{"compound": "amorphous InGaZnO4 (cooled at 3 K/ps)", "system": "Zn atom (neighbours O at 1.92, 2.10 and 2.11 Å; H at 1.58 Å; nearest metal Ga at 2.94 Å; 1.58 Å from the defect) at an O vacancy holding one H (charge -1; as H on metal; the missing O was bonded to 1 Ga and 3 Zn; nearest metals Zn at 2.0 Å, Ga at 2.0 Å, In at 2.1 Å, Zn at 2.8 Å and Ga at 2.9 Å)", "method": "r²SCAN", "remark": "not checked against measurements; a learned potential made the glass; metals trap two of the electrons, and in HSE06 such forms are almost never as stable as charge +1; without the cell's charged background, about 0.2 eV higher per unit of positive charge; with the core hole its sign may differ", "initial-state Zn 1s core-level shift (CLS) from the mean Zn binding energy in the defect-free film [eV]": 0.63, "initial-state Zn 1s core-level binding energy shift relative to the same atom in the defect-free structure [eV]": 0.32}
{"compound": "amorphous multicomponent oxide with In, Ga and Zn cations in a mole ratio of 2:1:1", "system": "Zn atom (bonded to 4 O; 3.65 Å from the defect) at an O vacancy holding two H (charge 0; as two H on metals; the missing O was bonded to 1 In, 1 Ga and 1 Zn; nearest metals Zn at 1.5 Å, Ga at 2.0 Å, In at 2.2 Å, Ga at 2.8 Å and Zn at 3.7 Å)", "method": "r²SCAN", "remark": "not checked against measurements; a learned potential made the glass; with the core hole its sign may differ", "initial-state Zn 1s core-level shift (CLS) from the mean Zn binding energy in the defect-free film [eV]": 0.47, "initial-state Zn 1s core-level binding energy shift relative to the same atom in the defect-free structure [eV]": 0.40}
{"compound": "amorphous In-Zn oxide (In:Zn = 1:3)", "system": "Zn atom (bonded to 5 O; 3.84 Å from the defect) at an O vacancy (charge 0; the missing O was bonded to 1 In and 3 Zn; nearest metals Zn at 1.8 Å, Zn at 1.8 Å, Zn at 1.8 Å, In at 2.2 Å and Zn at 3.1 Å)", "method": "r²SCAN", "remark": "not checked against measurements; a learned potential made the glass; includes a lasting rearrangement of the glass; with the core hole its sign may differ", "initial-state Zn 1s core-level shift (CLS) from the mean Zn binding energy in the defect-free film [eV]": -0.22, "initial-state Zn 1s core-level binding energy shift relative to the same atom in the defect-free structure [eV]": -0.01}
{"compound": "amorphous In-Ga-Zn oxide (In:Ga:Zn = 1:3:6)", "system": "Zn atom (bonded to 4 O; to 5 O without the defect; 2.91 Å from the defect) at an O vacancy (charge 0; the missing O was bonded to 1 Ga and 3 Zn; nearest metals Zn at 1.4 Å, Zn at 1.6 Å, Zn at 2.0 Å, Ga at 2.5 Å and Zn at 2.9 Å)", "method": "r²SCAN", "remark": "not checked against measurements; a learned potential made the glass; with the core hole its sign may differ", "initial-state Zn 1s core-level shift (CLS) from the mean Zn binding energy in the defect-free film [eV]": 0.17, "initial-state Zn 1s core-level binding energy shift relative to the same atom in the defect-free structure [eV]": 0.15}